SiF$_{4}$ adsorbed on the clean Co(0001) surface, molecularly adsorbed at 1.19 per nm²
functional: r2SCAN+rVV10
distortion energy of the surface on adsorption: 0.00 eV
adsorbate contribution to the deformation energy: 0.00 eV
interaction energy of the deformed adsorbate and surface: -0.31 eV
ΔE$_{c}$,nl on adsorption (nonlocal dispersion term): -0.22 eV
change in zero-point energy upon adsorption: 0.01 eV
highest harmonic ν̃ of the adsorbate: 1021 1/cm

amorphous Ga-Zn-O with Ga:Zn = 1:5, Zn atom (bonded to 4 O; 3.70 Å from the defect) at an O vacancy (charge +2; the missing O was bonded to 4 Zn; nearest metals Zn at 2.4 Å, Zn at 2.5 Å, Zn at 2.5 Å, Zn at 2.7 Å and Zn at 3.6 Å)
functional: HSE06 on r2SCAN geometries
remark: such values missed their lab check; a learned potential made the glass
⁶⁷Zn quadrupole coupling C_Q (eQV_zz/h): 19.8 MHz

Pca2₁ Hf$_{0.5}$Zr$_{0.5}$O$_{2}$ with 6.25% Al on cation sites, compensated by vacancies on 1.56% of O sites, (111) growth plane, -1% biaxial strain, disorder represented by a single quasi-random Hf$_{15}$Zr$_{15}$Al$_{2}$O$_{63}$ supercell
functional: r2SCAN+rVV10
average transverse effective charge Z*$_{T}$ of Al: 3.36 e
average transverse effective charge Z*$_{T}$ of Hf: 5.19 e
average transverse effective charge Z*$_{T}$ of Zr: 5.29 e
average transverse effective charge Z*$_{T}$ of O: -2.60 e

cuprite (cuprous oxide), Ni replacing Cu
functional: r2SCAN with HSE06 band edges
remark: spin-orbit coupling matters here, and is left out; less sure for a partly filled d or f shell; this method missed its lab check
(0/1-) charge transition level above the VBM: 1.68 eV
(0/1-) charge transition level below the CBM: 0.35 eV

AlI(ads) → Al(ads) + I(ads) on Al$_{3}$Ti(110) (Al termination)
functional: r2SCAN+rVV10//rev-vdW-DF2
remark: the same calculation in rev-vdW-DF2 missed its lab check
intrinsic activation energy of the surface step, from the adsorbed reactant: 0.62 eV
E$_{a}$,app (from the gas-phase reactant): -2.01 eV

8-formula-unit anatase TiO$_{2}$ cell containing 1 substitutional Sc_Ti and 1 interstitial H_i, space group Cm, lowest-energy configuration sampled, fully relaxed at zero pressure
functional: PBEsol
remark: not checked against measurements
calculated energy band gap: 2.17 eV

splitting of surface-bound SiCl$_{3}$N(C(CH$_{3}$)(NCH$_{3}$))(CH$_{3}$) into surface-bound SiCl$_{2}$N(C(CH$_{3}$)(NCH$_{3}$))(CH$_{3}$) and one Cl adatom on the IrSi(011) slab terminated by silicon (bulk cell edges b < a < c)
functional: RPBE//rev-vdW-DF2
remark: not checked against measurements; a lower, chelated state may have been missed
surface reaction energy ΔE, each adsorbate in its own cell: -1.79 eV

reaction Mo((CH3)3CN)* → Mo(CH3C(CH2)(CH3)N)* + H* on Mo(110)
functional: harmonic transition-state theory on optB88-vdW//rev-vdW-DF2
remark: the same calculation in rev-vdW-DF2 missed its lab check on barriers; a bond is so stretched that an adsorbate may be little more than its pieces; a ligand is bound by another atom than usual; the barrier may be too low, as DFT didn't follow the whole path
200 °C forward rate constant, log10(k/s⁻¹): 5.0
300 °C forward rate constant, log10(k/s⁻¹): 6.3
400 °C forward rate constant, log10(k/s⁻¹): 7.3

SiFI2* decomposition to SiI2* + F* on the Si termination of C49-TiSi2(021) in the a < c < b cell setting
functional: r2SCAN+rVV10//rev-vdW-DF2
remark: the same calculation in rev-vdW-DF2 missed its lab check; the surface itself rearranges; only an estimate, as no saddle converged
intrinsic activation energy of the surface step, from the adsorbed reactant: 0.73 eV

B-Nb2O5 in C2/c, As on Nb's site
functional: DD-RSH-CAM
nearest-neighbour As–O distance, charge state 0: 1.74 Å
distance of the As atom from the lattice site, charge 0: 0.16 Å
nearest-neighbour As–O distance, charge state -2: 1.73 Å
distance of the As atom from the lattice site, charge -2: 0.33 Å

Si–H bond cleavage in the silicon cluster model Si(SiH$_{3}$)$_{2}$F-H by OH⁻ in aqueous solution, associative attack at 1 molar etchant, with 3 more water molecules included explicitly
functional: ωB97M-V/C-PCM//B3LYP-D4
remark: this method missed its lab check; in ωB97M-V/SMD it lies below a neighboring minimum, so is no barrier from that side
relative Gibbs free energy of TS1 (Si-O bond forming and 2 H transfers, 25 °C, separated reactants set to zero): 29.8 kJ/mol

gas-phase reaction Al(C2H5)I2 → Al(C2H5)I + I
functional: ωB97M(2)//PBE0-D3(BJ)
remark: not checked against measurements
heat of reaction, ΔH, at 298 K: 345.1 kJ/mol

Ru(0001) + (2×2)-O_hcp at θ = 1/4, reaction aniline → NHPh* + H* (by N-H scission, on the surface's metal atoms), simulation cell cross-section 1.01 nm²
functional: RPBE//r2SCAN+rVV10
remark: r2SCAN+rVV10 missed its lab check on barriers
activation barrier relative to the adsorbed state: 1.47 eV
TS energy relative to separated reactants: 1.17 eV

β-Si3N4(0001) with 6.0 NH2 and 6.0 NH per nm², reaction N-H* + WCl5 → N-WCl4* + HCl (first ligand exchange), 1.50 nm² cell
functional: RPBE//r2SCAN+rVV10
remark: not checked against measurements; other bonds change too
ΔE$_{rxn}$ from the separated reactants to the separated products: -0.67 eV

a parallel bilayer of BN sliding from Ab Bc to Ab Ca stacking, at +1% biaxial strain, sites lettered from the bottom, anions in capitals
functional: optB86b-vdW
remark: not checked against measurements; sensitive to the choice of valence shells
shear domain wall energy (Frenkel-Kontorova model): 0.726 eV/nm
line energy of a tensile domain wall in the Frenkel-Kontorova model: 1.144 eV/nm
Frenkel–Kontorova soliton width for a tensile wall: 10.45 nm

the reaction AlH2* + CoCl2* → AlH2Cl* + CoCl* on Al/Co-terminated CoAl(110)
functional: RPBE//rev-vdW-DF2
remark: this method puts whole depositions too far uphill; the program warned about an electronic state
surface reaction energy ΔE, each adsorbate in its own cell: -1.56 eV

the reaction MoNCl4* → MoCl4* + N* on Mo/N-terminated β-Mo2N(001)
functional: RPBE//rev-vdW-DF2
remark: this method puts whole depositions too far uphill
surface reaction energy ΔE, each adsorbate in its own cell: -0.52 eV

single O vacancy near where noncrystalline Al$_{2}$O$_{3}$ meets the (11-20) face of ZnO, 5.5 Å into the ZnO from interface 1, total charge +1, reaction: H in the O vacancy → the vacancy + H on a nearby anion
functional: r2SCAN
remark: one path at one site in one model; the products have a lower arrangement; only H's modes are counted; not checked against measurements
ZPE correction to E$_{a}$,fwd with ordinary hydrogen (protium): -0.022 eV
forward-barrier shift from zero-point motion with deuterium: -0.015 eV
change in reverse barrier height due to zero-point energy, H case: -0.160 eV
zero-point energy correction to the reverse barrier for deuterium: -0.113 eV
ΔZPE of reaction for H: 0.138 eV
ZPE correction to the reaction energy (D): 0.098 eV

H interstitial in an amorphous HfO$_{2}$ stack sandwiched between TaN(001) electrodes, with 4.8 more O atoms per nm², electrode side of interface 1, 3.2 Å from the interface, 8.0×10¹³ /cm²
functional: HSE06
remark: one site in one model; includes a wider rearrangement of the stack; only its sign was checked against measurements
change in the barrier to electrons at the gate electrode (positive when the effective work function goes up): 0.04 eV

beta-Ga2O3 in C2/m, Mn on Ga's site, charge +1, spin 3/2, on the Ga site with 6 O at a mean 2.00 Å, about Cs symmetry, nucleus: Mn with 6 O at 1.87 to 1.97 Å, part of the defect and with the most spin
functional: PBEsol on HSE06 geometries
Voronoi spin population of the atom: 2.717 electrons

silicon, Hf diffusing interstitially, path: the lowest for long-range travel, charge +1
functional: r2SCAN
remark: a change of spin could lower the barrier; this method missed its lab check
minimum eigenvalue of ΔP$_{ij}$ = P$_{ij}$(saddle) − ⟨P$_{ij}$(ground state)⟩, averaged over orientations, P being the elastic dipole tensor (positive for expansion): -2.5 eV
intermediate principal value of the saddle-point elastic dipole tensor relative to the orientation-averaged ground state (positive = expansive): 9.8 eV
ΔP$_{max}$, largest principal elastic dipole of the transition state after subtracting the orientation-averaged ground-state dipole (positive for dilatation of the crystal): 9.8 eV

substitutional Sb at a site 1.5 Å below the W(100) surface
functional: BEEF-vdW on rescaled rev-vdW-DF2 geometries
remark: the same calculation in rev-vdW-DF2 missed its lab check on pure metals
formation energy of substitutional Sb at the W site relative to SbH$_{3}$(g) − 3/2 H$_{2}$(g) and W(s): 0.52 eV
segregation energy ΔE$_{seg}$ referenced to a like site 4.6 Å beneath the surface (negative values favour this site): -0.71 eV

reaction of SiF$_{3}$(OB(OH)$_{2}$) with HF in water to yield SiF$_{4}$ and B(OH)$_{3}$, un-ionized molecules at 1 M in pure water, without explicit solvation
functional: LC-ωPBE-D3(BJ)/SMD//B3LYP-D4
remark: ωB97M-V favors borates' fluorination far too much, to judge by measurements; the continuum hydrates HF too weakly
ΔG at 25 °C: -24.7 kJ/mol

amorphous In-Ga-O with In:Ga = 3:1, Ga atom (bonded to 5 O; 3.20 Å from the defect) at interstitial H (charge +1; as a hydroxyl; nearest metals In at 2.4 Å, Ga at 2.6 Å, In at 2.7 Å, In at 2.9 Å and Ga at 3.2 Å)
functional: LAK on r2SCAN geometries
remark: such values missed their lab check; a learned potential made the glass
⁷¹Ga quadrupole coupling constant (C_Q): 23.4 MHz

bixbyite indium oxide, B replacing In, Wyckoff 24d, CN = 6 (O), d$_{avg}$ = 2.19 Å
functional: r2SCAN
unpaired electron count at charge +4: 0.0
unpaired electron count at charge +3: 1
unpaired electron count at charge +2: 0.0
unpaired electron count at charge +1: 1
unpaired electron count at charge 0: 0.0
μ_B in the PAW sphere at defect charge state q = +3: -0.01 Bohr magnetons

amorphous multicomponent oxide with In, Ga and Zn cations in a mole ratio of 5:1:3, O atom (neighbours In at 2.11 Å (which has 5 O), In at 2.15 Å (6 O), In at 2.31 Å (6 O)), quenched, defect-free, sample ID 1
functional: r2SCAN
remark: not checked against measurements; a learned potential made the glass
initial-state contribution to the O 1s binding energy shift from the average over O atoms in the defect-free film: -0.41 eV

SiBCN glass (H atomic fraction 8%, model stoichiometry Si$_{28}$B$_{24}$N$_{54}$C$_{8}$H$_{10}$), one H2 molecule
functional: rev-vdW-DF2 on r2SCAN+rVV10 geometries
remark: not checked against measurements; the glass is a bond-switching model; for the intact gas, which may also react with the glass
activation energy for permeation, from the gas phase to the top of the easiest path through the glass (median of 5 cells): 0.43 eV
5-cell median of the bottleneck energy on the easiest diffusion path through the glass, relative to the most stable site: 0.60 eV

amorphous multicomponent oxide with In, Ga and Zn cations in a mole ratio of 1:2:1, O atom (bonded to 3 In; 2.97 Å from the defect) at an O vacancy holding one H (charge +1; as H on metal; the missing O was bonded to 1 In, 2 Ga and 1 Zn; nearest metals Ga at 1.8 Å, Ga at 2.1 Å, In at 2.2 Å, Zn at 2.4 Å and Zn at 3.6 Å)
functional: LAK on r2SCAN geometries
remark: such values missed their lab check; a learned potential made the glass
¹⁷O quadrupole coupling C_Q (eQV_zz/h): 5.38 MHz

CH$_{2}$CHCHC(a) → CHCHCHC(a) + H(a) on the Si-terminated (110) face of Mo$_{3}$Si
functional: RPBE//rev-vdW-DF2
intrinsic activation energy of the surface step, from the adsorbed reactant: 0.94 eV

a-SiO$_{2}$ slab with 4.1 surface OH per nm², reaction O-H* + Hf(NO3)4 → O-Hf(NO3)3* + HNO3 at a full inhibitor layer of (dimethylamino)trimethylsilane (bound by SiMe3(NMe2) + H* → SiC3H9* + C2H7N; 2.8 per nm²), less one molecule per cell,, surface cell area 1.45 nm², p = 10 Pa
functional: transition-state theory on r2SCAN+rVV10
remark: not checked against measurements; one patch of a glass that a learned potential made; the slab has a lower form; with estimated vibrations
base-10 logarithm of the product desorption rate constant in s⁻¹ at 250 °C: 10.1
log10 of the fraction of impinging molecules that react at 250 °C: -2.9

amorphous In-Zn-O with In:Zn = 1:5, Zn atom (with a share of the trapped electrons; neighbours O at 1.98, 2.00 and 2.13 Å; nearest metal Zn at 2.56 Å; 1.74 Å from the defect) at an O vacancy (charge 0; the missing O was bonded to 4 Zn; nearest metals Zn at 1.7 Å, Zn at 1.9 Å, Zn at 2.1 Å, Zn at 2.8 Å and Zn at 2.9 Å)
functional: r2SCAN
remark: such values missed their lab check; a learned potential made the glass; it may ionize in a larger cell
⁶⁷Zn quadrupole coupling C_Q (eQV_zz/h): 11.1 MHz
EFG tensor asymmetry: 0.12

hydrogenated amorphous SiCN with 21 atomic percent hydrogen (simulated as Si$_{46}$N$_{32}$C$_{26}$H$_{28}$), reaction Si-N + H2O → Si-OH + H-N of one molecule with one Si-N bond, site-averaged over 3 representative bonds
functional: r2SCAN on r2SCAN+rVV10 geometries
remark: the same calculation in r2SCAN+rVV10 missed its lab check on reaction energies; the glass is a bond-switching model; this glass's gap and easiest reactions may be those of defects; many such bonds gave no path; at some sites the attacked bond doesn't fully break
reaction energy relative to the gas-phase molecule and the pristine glass (negative = exothermic): 1.18 eV